{"compound": "gaseous Ru(acac)2(cod)⁻", "system": "doublet, anion of: bis(acetylacetonato)(1,5-cyclooctadiene)ruthenium", "method": "ωB97X-D3(BJ)", "center-to-ligand d_min(Ru–O) [Å]": 2.158, "longest center-to-ligand Ru–O distance [Å]": 2.479, "center-to-ligand d_min(Ru–C) [Å]": 2.068, "longest center-to-ligand Ru–C distance [Å]": 2.086, "smallest oxygen–ruthenium–oxygen angle [degrees]": 77, "largest ∠O–Ru–O [degrees]": 144}